First-principles data

At the DFT (LDA) level, CoNiCu2 (space group P3m1) (-1.6% biaxial strain in the (0001) plane) shows a magnetization M of 0.42 μB per atom.
At the WC level, CoPtPdNi (space group Cmmm) (+1% uniaxial strain along [001]) shows a magnetization M of 0.80 μB per atom.